Simulation summary

compound	space group	system	functional	result
SrRhPF	P4/nmm	S substituting for P, 1 in 8	DFT (PBEsol)	DOS within ~0.4 eV of EF 0.420 states/eV per atom
tetragonal Ti₂Pt₁₂ZnGa	I4/mmm	-	r2SCAN meta-GGA	DOS within ~0.4 eV of EF 0.527 states/eV per atom; mixing energy relative to TiPt₆Ga and TiPt₆Zn in the P4/mmm structure -1.933 meV/atom
TiHfCN	Pmm2	Bi substituting for Ti (next to 2 C and 4 N), 1 in 8	DFT (PBEsol)	DOS within ~0.4 eV of EF 0.251 states/eV per atom
hexagonal VPdS₂	P-6m2	neutral point defect Va_Pd, cell size N_atoms = 36	OFR2	DOS within ~0.4 eV of EF 0.655 states/eV per atom
tetragonal Zr₅Ag	P4/mmm	neutral point defect Hᵢ, cell size N_atoms = 24	mBEEF	DOS within ~0.4 eV of EF 1.015 states/eV per atom
BaMg4Pd	Pmma	neutral Mg-on-Pd antisite, 24-atom cell	DFT (PBEsol)	DOS within ~0.4 eV of EF 0.605 states/eV per atom
magnetite (Fe₃O₄)	Fd-3m	point defect Si_O, 6.25% Si doping	MS1	DOS within ~0.4 eV of EF 0.388 states/eV per atom; spin polarisation near the Fermi level -75.13 %; total spin magnetic moment of the cell 44.05 μB; largest on-site spin moment 4.045 μB
SnSi3	Pm	-	SCAN	DOS within ~0.4 eV of EF 0.106 states/eV per atom
tetragonal NbCo₃Al₂	P4/mmm	point defect Ge_Al, substitution level 1/8	HSE12s	DOS within ~0.4 eV of EF 0.286 states/eV per atom
half-Heusler CePtBi	-	point defect Co_Pt, substitution level 1/8	rVV10	DOS within ~0.4 eV of EF 1.768 states/eV per atom; spin polarisation near the Fermi level 72.94 %; total spin magnetic moment of the cell 6.898 μB; largest on-site spin moment 0.808 μB
orthorhombic Sc₂HfS₄	Cmmm	neutral point defect Hᵢ, cell size N_atoms = 28	r2SCAN meta-GGA	DOS within ~0.4 eV of EF 0.383 states/eV per atom
orthorhombic TiNbSi	Ima2	-	DFT (PBEsol)	DOS within ~0.4 eV of EF 0.646 states/eV per atom; mixing energy relative to Ti₂Si and Nb₂Si in the I4/mcm structure -25.45 meV/atom
monoclinic Ti₁₀CuSb₅	C2	point defect W_Ti (6-fold site), substitution level 1/20	AM05	DOS within ~0.4 eV of EF 0.957 states/eV per atom
MgTa2Pd9	P4/mmm	-	r2SCAN meta-GGA	DOS within ~0.4 eV of EF 0.465 states/eV per atom
Fe3Ge	Pm-3m	Ta substituting for Ge, 1 in 8	DFT (PBEsol)	DOS within ~0.4 eV of EF 0.917 states/eV per atom; spin polarisation near the Fermi level -46.49 %; total spin magnetic moment of the cell 48.04 μB; largest on-site spin moment 2.155 μB
cubic Ni₇Ge	Fm-3m	point defect Al_Ge, substitution level 1/4	DFT (PBEsol)	DOS within ~0.4 eV of EF 1.313 states/eV per atom; spin polarisation near the Fermi level -35.10 %; largest on-site spin moment 0.500 μB